{"formula": "iridium monosilicide", "sg": "Pnma", "case": "free-standing [100] nanowire (d = 0.62 nm), 12 atoms/cell, cell formula Ir6Si6, 300 K, I ∥ wire axis", "xc": "PBEsol on rescaled r²SCAN geometries", "remark": "not checked against measurements; functionals differ widely on its moments", "ballistic conductance [G₀]": 3.24, "ballistic conductance per unit area [×10¹⁵ S/m²]": 0.824, "ratio of ballistic conductance per cross-sectional area to that of the bulk": 4.12, "conductivity relative to bulk at the same constant relaxation time": 6.16, "majority-spin fraction of the ballistic conductance [%]": 49}
{"formula": "gas-phase reaction MgCp(nPr) → MgCp + nPr", "xc": "a collision-limit estimate on PBE0-D3(BJ)", "remark": "not checked against measurements", "log10 of the upper-bound first-order rate constant (s⁻¹) in the high-pressure limit at 200 °C": -7.2, "log10 of the upper-bound first-order rate constant (s⁻¹) in the high-pressure limit at 300 °C": -2.7, "log10 of the upper-bound first-order rate constant (s⁻¹) in the high-pressure limit at 400 °C": 0.4}
{"formula": "SiH2N(CH3)2* → SiHN(CH3)2* + H* on the Si-terminated CoSi2(111) surface", "xc": "rev-vdW-DF2", "remark": "this method missed its lab check", "forward activation barrier from the adsorbed reactant [eV]": 0.60}
{"formula": "aqueous cleavage of the Si-O bond of Si(OSi(OH)3)2(OH)-OSi(OH)3 (a cluster model of SiO2) by acid hydrolysis with H3O⁺", "case": "with 3 extra explicit water molecules and 1 M etchant, via an associative route", "xc": "LC-ωPBE-D3(BJ)/SMD//B3LYP-D4", "remark": "this method missed its lab check; probably too high, as the hydronium must stay beside the bond", "relative Gibbs energy of the pre-reactive complex (25 °C, separated reactants as zero) [kJ mol⁻¹]": 30.9, "ΔG‡(TS1) vs. separated reactants (Si–O formation, 25 °C) [kJ mol⁻¹]": 97.6, "Gibbs free energy of the first intermediate (adduct) relative to the separated reactants at 25 °C [kJ mol⁻¹]": 93.9, "G_rel of intermediate 2 (adduct, 25 °C, reference: reactants at infinite separation) [kJ mol⁻¹]": 93.9, "G_rel of the 3rd TS (Si–O bond scission with H transfer, T = 25 °C, zero at isolated reactants) [kJ mol⁻¹]": 95.9, "Gibbs free energy of the product complex relative to the separated reactants at 25 °C [kJ mol⁻¹]": 51.2}
{"formula": "the reaction hfac* + NH3* → Hhfac* + NH2* on Ir(111)", "case": "Hhfac: hexafluoroacetylacetone (enol), hfac: hexafluoroacetylacetonate", "xc": "optB88-vdW//rev-vdW-DF2", "remark": "the same calculation in rev-vdW-DF2 missed its lab check; a lower minimum lies just before the saddle", "ETS − EIS, with the reactants adsorbed separately as the initial state [eV]": 0.75}
{"formula": "reaction Rh(EtCp)* → Rh* + (EtCp)* on Rh(111)", "xc": "RPBE//rev-vdW-DF2", "remark": "this method puts whole depositions too far uphill", "ΔE_rxn (species adsorbed separately) [eV]": 0.88}
{"formula": "electron ionization of gaseous Rh(PF3)2 with neutral loss of Rh(PF3) to leave PF3⁺ and 2 free electrons", "xc": "r²SCAN-D4//ωB97X-D3(BJ)", "remark": "not checked against measurements", "0 K thermochemical limit for the reaction [eV]": 12.84}
{"formula": "N adlayer on the Co(0001) surface", "case": "slab cell with a surface area of 0.85 nm²", "xc": "RPBE//rev-vdW-DF2", "remark": "not checked against measurements", "adsorbate formation energy averaged over the layer, 1.2 nm⁻², with the chemical potential set by N2(g) [eV]": 0.03, "adsorbate formation energy averaged over the layer, 4.7 nm⁻², with the chemical potential set by N2(g) [eV]": 0.04, "adsorbate formation energy averaged over the layer, 7.1 nm⁻², with the chemical potential set by N2(g) [eV]": 0.16, "adsorbate formation energy averaged over the layer, 9.4 nm⁻², with the chemical potential set by N2(g) [eV]": 0.28, "adsorbate formation energy averaged over the layer, 10.6 nm⁻², with the chemical potential set by N2(g) [eV]": 0.42, "adsorbate formation energy averaged over the layer, 11.8 nm⁻², with the chemical potential set by N2(g) [eV]": 0.51}
{"formula": "neutral Ni atom interacting with a neutral Sb atom in vacuum", "case": "lowest state found, referenced to the free atoms", "xc": "scalar-relativistic CCSD(T)", "remark": "not checked against measurements", "potential energy of interaction with the atoms 0.7 Å apart [eV]": 661.9, "potential energy of interaction with the atoms 0.8 Å apart [eV]": 405.8, "potential energy of interaction with the atoms 0.9 Å apart [eV]": 255.6, "potential energy of interaction with the atoms 1 Å apart [eV]": 159.9, "potential energy of interaction with the atoms 1.1 Å apart [eV]": 98.97, "potential energy of interaction with the atoms 1.2 Å apart [eV]": 61.44}
{"formula": "2H-WSe2", "sg": "P63/mmc", "case": "interstitial Fe", "xc": "r²SCAN+rVV10 with HSE06 band edges", "remark": "a lower state may be missing", "zero-phonon line energy E_ZPL for capture of a hole by the defect with charge 0 [eV]": 1.04}
{"formula": "amorphous HfO2 surface with OH at an areal density of 6.7 nm⁻²", "case": "surface O atom (bonded to H and Hf, and to Hf of the adsorbate; level with the adsorbate-free surface's top heavy atom; one of 2 alike) beside intact adsorbed HfI4, adsorbed at a surface density of 0.84 × 10¹⁴ per cm²", "xc": "r²SCAN+rVV10", "remark": "one small patch, and a learned potential made the glass", "internuclear distance of the oxygen-hydrogen bond [Å]": 0.97, "internuclear distance of the oxygen-hafnium bond [Å]": 2.18, "surface–adsorbate O–Hf bond length [Å]": 2.12}
{"formula": "Al2O3 (amorphous, initially bare) after HCl adsorption to a surface coverage of 9.9 per square nanometer", "case": "reaction HCl(g) → HCl(surface, split or whole), 1.11 nm² slab cell", "xc": "(RPA+rSE)@PBEsol//r²SCAN+rVV10", "remark": "not checked against measurements; a rebuilt layer, which a real surface needn't reach; one patch of a glass that a learned potential made", "coverage-averaged reaction energy, 0 → this coverage [eV]": -0.98}
{"formula": "amorphous 5:1:6 indium-gallium-zinc oxide", "case": "O atom (neighbours Ga at 1.80 Å (which has 3 O), Zn at 2.08 Å (5 O), Zn at 2.13 Å (4 O); 2.07 Å from the defect) at an O vacancy (charge +1; the missing O was bonded to 1 In, 1 Ga and 2 Zn; nearest metals Ga at 1.6 Å, In at 2.1 Å, Zn at 2.2 Å, Zn at 2.9 Å and Zn at 2.9 Å)", "xc": "LAK on r²SCAN geometries", "remark": "not checked against measurements; a learned potential made the glass; it may ionize in a larger cell; this form is never the stable one in HSE06", "contact hyperfine parameter for O-17 [MHz]": -47.8, "principal value of A(¹⁷O) with the smallest magnitude [MHz]": -31.9, "¹⁷O hyperfine tensor eigenvalue of second-largest magnitude [MHz]": -32.4, "largest-magnitude principal value of the ¹⁷O hyperfine tensor [MHz]": -79.1}
{"formula": "anatase (titania)", "case": "manganese interstitial migration, path: the lowest for long-range travel, charge +3", "xc": "r2SCAN", "remark": "the supercell may bias an open shell's anisotropy; not checked against measurements", "∂Em/∂ε_biax in the (001) plane, tensile strain positive [meV/%]": 53, "minimum strain derivative of the migration barrier over orientations, uniaxial stress along [100] (tensile strain positive) [meV/%]": -49, "max. dE_m/dε over orientations (uniaxial stress ∥ [100], tensile ε > 0) [meV/%]": 92}
{"formula": "h-BN", "sg": "P63/mmc", "case": "interstitial H, at the measured lattice, charge -1, C3v symmetry", "xc": "RPBE", "bond length r(H–B) in the defect centre [Å]": 1.208}
{"formula": "RuCp2 adsorbed on bare AlN(10-10)", "case": "molecular adsorption, coverage 1.08 nm⁻²", "xc": "r²SCAN+rVV10", "remark": "partly dissociated, with a bond stretched by over 18%", "net charge of the adsorbed species by Bader partitioning [e]": -0.50, "adsorbate-induced shift of the vacuum level [eV]": -1.16}
{"formula": "gaseous LiMe", "case": "name: methyllithium", "xc": "binary-encounter-Bethe (BEB) theory on Hartree-Fock orbitals with an ωB97M-V threshold", "remark": "not checked against measurements", "total ionisation cross section σ_ion for 50 eV electrons [Å²]": 6.29, "total ionisation cross section σ_ion for 70 eV electrons [Å²]": 6.20, "total ionisation cross section σ_ion for 100 eV electrons [Å²]": 5.71, "total ionisation cross section σ_ion for 200 eV electrons [Å²]": 4.22, "total ionisation cross section σ_ion for 500 eV electrons [Å²]": 2.35, "total ionisation cross section σ_ion for 1000 eV electrons [Å²]": 1.40}
{"formula": "titanium monosilicide", "sg": "Pnma", "case": "free-standing (100) slab, 0.33 nm thick,, slab of 4 atomic planes cleaved to leave Ti 0.86 Å above the underlying Si plane on each face, conduction along [010] at 300 K", "xc": "r2SCAN", "remark": "not checked against measurements; very sensitive to the Fermi level", "ballistic conductance per unit width at E − EF = -0.2 eV [G₀/nm]": 2.76, "ballistic conductance per unit width at E − EF = -0.1 eV [G₀/nm]": 1.82, "ballistic conductance per unit width at E − EF = +0.1 eV [G₀/nm]": 0.995, "ballistic conductance per unit width at E − EF = +0.2 eV [G₀/nm]": 1.63}
{"formula": "copper", "sg": "Fm-3m", "case": "exchange of a host Cu atom with a neighboring Cu vacancy, hop length 2.53 Å, hop vector (0, 0.5, 0.5) in units of the lattice vectors a, b, c", "xc": "PBEsol", "remark": "not checked against measurements", "activation barrier for the jump [eV]": 0.78}
{"formula": "a single W adatom on bare GaAs(110)", "case": "including any reaction with the surface", "xc": "r²SCAN+rVV10", "remark": "this method missed its lab check; it reacts with the surface, and a lower structure may well be missing", "binding energy relative to the free atom (positive = bound) [eV]": 4.02}
{"formula": "amorphous 1:3:2 indium-gallium-zinc oxide", "case": "O atom (neighbours Ga at 1.86 Å (which has 3 O), Ga at 1.87 Å (4 O), Ga at 1.88 Å (4 O); 3.07 Å from the defect) at an O vacancy (charge +1; the missing O was bonded to 2 Ga and 1 Zn; nearest metals Ga at 1.6 Å, Zn at 1.9 Å, Ga at 2.5 Å, Ga at 3.0 Å and In at 3.5 Å)", "xc": "LAK on r²SCAN geometries", "remark": "a learned potential made the glass; it may ionize in a larger cell; this form is never the stable one in HSE06", "atomic s spin population ρs in the PAW sphere [electrons]": 0.008, "p component of the local spin magnetization in the PAW sphere [electrons]": 0.041}
{"formula": "protonolysis reaction GeCl4(g) + HI(g) → GeCl3I(g) + HCl(g)", "xc": "CCSD(T)//ωB97X-D3(BJ)", "remark": "the same calculation in ωB97M-V missed its lab check on activation energies; its basis overbinds saddles with such heavy atoms, so the barrier is probably too low", "activation enthalpy ΔH‡ at 298 K for the singlet pathway from isolated reactants [kJ mol⁻¹]": 146.5}
{"formula": "underdense amorphous InGaZnO4 of density 5.24 g/cm³", "case": "Ga atom (bonded to 4 O; 3.37 Å from the defect) at an O vacancy holding one H (charge +1; as H on metal; the missing O was bonded to 2 In and 2 Zn; nearest metals In at 2.0 Å, Zn at 2.2 Å, In at 2.2 Å, Zn at 2.3 Å and Ga at 3.4 Å)", "xc": "r2SCAN", "remark": "not checked against measurements; a learned potential made the glass; without the cell's charged background, about 0.2 eV higher per unit of positive charge; with the core hole its sign may differ", "Ga 1s binding energy shift without final-state effects, relative to the Ga average in the defect-free film [eV]": 0.40, "Ga 1s binding energy shift in the initial-state approximation, relative to the same atom without the defect [eV]": 0.23}
{"formula": "bare C54-phase TiSi2(001)", "case": "reaction Ru(EtCp)(NC4H4) → C11H12NRu* + H* (by C-H scission; Ru(EtCp)(NC4H4) = (ethylcyclopentadienyl)(pyrrolyl)ruthenium), 1.57 nm² supercell, gas pressure 10 Pa", "xc": "transition-state theory on optB88-vdW//r²SCAN+rVV10", "remark": "r2SCAN+rVV10 missed its lab check on sticking probabilities; its electronic state is in doubt; the adsorbed molecule has a nearly broken bond; the slab has a lower form", "Ea(from adsorbed state, 250 °C) in the Arrhenius rate law [eV]": 0.87, "log10 of the first-order rate constant for reaction of the adsorbed species, in s⁻¹, at 250 °C": 4.4}
{"formula": "one fluorine atom on suspended defect-free monolayer 1H-WS2", "case": "at the saddle point for passage through the sheet", "xc": "r²SCAN+rVV10", "theoretical HOMO–LUMO gap at the Γ point in a periodic sheet of 81 atoms [eV]": 0.41}
{"formula": "Ti_Al defect 4.2 Å beneath the Al/Ru-terminated (110) surface of RuAl", "xc": "BEEF-vdW on rescaled rev-vdW-DF2 geometries", "remark": "the same calculation in rev-vdW-DF2 missed its lab check on pure metals", "substitutional energy of Ti at the Al site (μ_Ti and μ_Al from the pure solids) [eV]": -0.54}
{"formula": "amorphous Si3N4 film surface with NH2 and NH site densities of 4.3 and 4.3 nm⁻², respectively", "case": "HfCl4 adsorbed on a full inhibitor layer of 1,2,4-triazole (bound by triazole + NH2* → C2H2N3* + NH3; 3.4 per nm²), in-plane cell area 1.16 nm²", "xc": "r²SCAN+rVV10", "remark": "not checked against measurements; one patch of a glass that a learned potential made; the slab has a lower form", "molecular adsorption energy, E(surface + molecule) − E(surface) − E(molecule) [eV]": -1.63}
{"formula": "H-transfer step from adsorbed CH4 to the Ru(10-11) surface, CH4* → CH3* + H*", "xc": "rev-vdW-DF2", "remark": "not checked against measurements", "ΔE_rxn (species adsorbed separately) [eV]": -0.69}
{"formula": "monoclinic ZrO2", "sg": "P21/c", "case": "interstitial H", "xc": "DD-RSH-CAM", "remark": "a lower state may be missing; this method missed its lab check", "highest stable charge q [e]": 1, "lowest value of q among the stable charge states [e]": -1}
{"formula": "diffusion of subsurface F toward the Al(111) surface", "case": "F areal density 2.0 nm⁻², from the energetically preferred site 2.15–4.3 Å below the surface to that in the top 2.15 Å", "xc": "rev-vdW-DF2", "remark": "not checked against measurements", "overall classical barrier height (ZPE excluded) [eV]": 0.57, "ZPE correction to the activation energy [eV]": 0, "ν0(300 °C) [s⁻¹]": 3.1e+12}
{"formula": "Si0.5Ge0.5(100)-(2×1), with one H on each dimer atom", "case": "etch step (*Ge)2(*SiH)GeH + H2O(g) → (*Ge)2(*SiH)Ge(OH) + H2(g) (H2O replacing H), 1.22 nm² cell", "xc": "r²SCAN+rVV10", "remark": "this method missed its lab check on barriers; one random arrangement of the alloy", "forward activation barrier starting from the adsorbed reactant [eV]": 1.67, "transition state energy with respect to the separated reactants [eV]": 1.41, "reverse barrier height referenced to the adsorbed products [eV]": 1.48, "overall activation energy with desorption included, taken as the largest climb from any state to a later one [eV]": 1.67}
{"formula": "one K atom on an ideal, vacancy-free InSe ML membrane (freestanding)", "case": "as adsorbed, periodic sheet model with 64 atoms", "xc": "r²SCAN+rVV10", "remark": "the spin state depends on the k-mesh", "highest occupied eigenvalue aligned to the electrostatic vacuum potential on the atom's side [eV]": -3.31, "LUMO energy relative to the vacuum level on the atom's side [eV]": -3.25}